Simulation summary

Task: estimate the r2SCAN result for the (110) facet of Mn<sub>2</sub>Ga<sub>9</sub> (space group P2<sub>1</sub>/c, #14).
Answer: vacuum work function 4.30 eV

Task: estimate the r2SCAN result for Fe<sub>2</sub>Co<sub>3</sub>NiAl<sub>2</sub> (space group Pn-3m, #224).
Answer: mass per unit volume 7.20 g/cm³, crystal binding energy relative to isolated atoms 4.82 eV atom⁻¹ and total density of states (TDOS) at E<sub>F</sub> 0.259 per eV per atom